r2SCAN run on Ni₂RaP₄ in Immm finished: E_f = -0.70 eV atom⁻¹